First-principles data

Zr5Te4 (I4/m)
functional: DFT (r2SCAN)
density of states within about 0.2 eV of the Fermi level: 0.593 states/eV per atom

Fe5Co4Ge (C2/m), (100) surface, 23.0 Å film
functional: DFT (PBEsol)
density of states within about 0.2 eV of the Fermi level: 0.681 states/eV per atom
spin polarisation near the Fermi level: -33.80 %
largest spin moment on one atom: 2.917 μB

(10-10) LiZrSe2 surface (P-3m1), 9.6 Å film
functional: mBEEF
density of states within about 0.2 eV of the Fermi level: 0.307 states/eV per atom

Pd2AgCu3, (101) film, about 8 Å thick ({310} on the underlying cubic axes)
functional: hybrid DFT (HSE06)
density of states within about 0.2 eV of the Fermi level: 0.202 states/eV per atom

Zr6B2CS3 (C2/m), (100) surface, 15.0 Å film
functional: DFT (r2SCAN)
density of states within about 0.2 eV of the Fermi level: 0.281 states/eV per atom

(110) Zr3Se4 surface (C2/m), 10.4 Å film
functional: DFT (PBEsol)
density of states within about 0.2 eV of the Fermi level: 0.634 states/eV per atom

MgMnRhPt (F-43m), (110) surface, 6.5 Å film
functional: DFT (LDA)
density of states within about 0.2 eV of the Fermi level: 0.847 states/eV per atom
spin polarisation near the Fermi level: 34.71 %
largest spin moment on one atom: 3.628 μB

(111) body-centered cubic strontium surface, 13.5 Å film
functional: PBEsol+D3(BJ)
density of states within about 0.2 eV of the Fermi level: 1.540 states/eV per atom

(100) Ta3WMo2 surface (Cmmm), 9.2 Å film
functional: r2SCAN+SOC
remark: doubtful
density of states within about 0.2 eV of the Fermi level: 0.798 states/eV per atom

(10-10) Ca2Mg3Ag surface (P63/mmc), 5.3 Å film
functional: DFT (LDA)
remark: doubtful
density of states within about 0.2 eV of the Fermi level: 0.715 states/eV per atom

(0001) Ca2Pd6Si surface (R-3m), 5.0 Å film
functional: hybrid DFT (HSE06)
density of states within about 0.2 eV of the Fermi level: 0.211 states/eV per atom

(010) W2Mo2Co surface (Cm), 4.7 Å film
functional: hybrid DFT (HSE06)
density of states within about 0.2 eV of the Fermi level: 0.502 states/eV per atom
spin polarisation near the Fermi level: -12.84 %
largest spin moment on one atom: 1.950 μB

(110) NbPd2 surface (I4/mmm), 11.8 Å film
functional: HSEsol
density of states within about 0.2 eV of the Fermi level: 0.500 states/eV per atom

(100) ordered Ta0.125Nb0.875 surface (I4/mmm), 11.6 Å film
functional: DFT (r2SCAN)
density of states within about 0.2 eV of the Fermi level: 1.384 states/eV per atom

(100) B19 TiPd surface (Pmma), 9.1 Å film
functional: hybrid DFT (HSE06)
density of states within about 0.2 eV of the Fermi level: 0.775 states/eV per atom

Au2Al, (110)-oriented film, about 8 Å thick, with In for the outermost Al
functional: DFT (PBEsol)
density of states within about 0.2 eV of the Fermi level: 0.341 states/eV per atom